First-principles data

According to ωB97M-V//r2SCAN+rVV10, the reaction O-H* + Ni(iPr-amd)2 → O-Ni(iPr-amd)* + HiPr-amd (first ligand exchange; iPr-amd = N,N'-diisopropylacetamidinato) on α-cristobalite SiO2(101) with 4.9 single silanols per nm² (1.63 nm² cell) (remark: not checked against measurements) has an adsorption energy prior to reaction, negative for binding of -1.42 eV, a reaction energy ΔE, separated reactants → separated products of -0.41 eV and a ΔE_rxn from the separated reactants to the separated products, at the most favourable site found of -0.70 eV.